Simulation summary

According to RPBE, the (110) surface plane of NaInSe2 in I-42d (remark: relaxed again to a c axis 14% longer than its try's) has an adsorption energy of C by RPBE of 5.06 eV.